{"formula": "SiO₂(0001) (α-quartz) with a surface hydroxyl density of 9.7 nm⁻² in the form of geminal silanols", "case": "etch step (*O)SiF3 + H2O(g) → *OH + SiF3(OH)(g) (H2O breaking the last Si-O back bond; once the site has reacted with 1 HF), surface area of 1.44 nm² per cell", "xc": "transition-state theory on rev-vdW-DF2//r2SCAN+rVV10", "remark": "r2SCAN+rVV10 missed its lab check on barriers", "log10 of the rate of crossing the barrier in s⁻¹ (from the gas at 1 Torr, per free site, 25 °C)": -13.1, "log10 of the rate of crossing the barrier in s⁻¹ (from the gas at 1 Torr, per free site, 250 °C)": -7.1, "log10 of the rate of crossing the barrier in s⁻¹ (from the gas at 1 Torr, per free site, 600 °C)": -3.8, "log10 of the rate constant of crossing the barrier in s⁻¹ (from the adsorbed state, 25 °C)": -6.5, "log10 of the rate constant of crossing the barrier in s⁻¹ (from the adsorbed state, 250 °C)": 1.9, "log10 of the rate constant of crossing the barrier in s⁻¹ (from the adsorbed state, 600 °C)": 6.4}
{"formula": "CH₃N(CH)CH* dissociation into CH₃NCH* and CH* on Mo(110)", "xc": "RPBE//rev-vdW-DF2", "remark": "not checked against measurements", "reaction energy (each species adsorbed separately) [eV]": -1.58}
{"formula": "glassy InGaZnO₄", "case": "O vacancy (charge +1; the missing O was bonded to 2 In, 1 Ga and 1 Zn; nearest metals Zn at 2.2 Å, In at 2.3 Å, In at 2.3 Å, Ga at 2.5 Å and Zn at 3.3 Å)", "xc": "LAK on r2SCAN geometries", "remark": "not checked against measurements; a learned potential made the glass; the structure isn't a minimum in HSE06; it may ionize in a larger cell; this form is never the stable one in HSE06", "standard deviation of the whole ESR pattern from In, Ga and H hyperfine splittings [mT]": 491.8, "standard deviation of the whole ESR pattern from In, Ga and H hyperfine splittings (without the nucleus that adds most) [mT]": 14.4, "participation ratio of the spin (as a share of a cell of about 170 atoms)": 0.039}
{"formula": "breaking of the Si–N linkage by the HF₂⁻ ion in water for hydrogen-rich nitride or polysilazane modeled as the SiH₂(NH₂)-NHSiH₃ cluster", "case": "associative pathway, 3 additional explicit waters, etchant concentration 1 mol/L", "xc": "PBE0-D3(BJ)/SMD//B3LYP-D4", "remark": "this method missed its lab check; the change with temperature is unreliable; probably overstates the barrier, as another protonated group would leave first; ωB97M-V's Si-N barriers are far below those from measured etch rates", "log10 of the Eyring rate per bond in s⁻¹ (80 °C, 1 mol/L of etchant)": 5.7}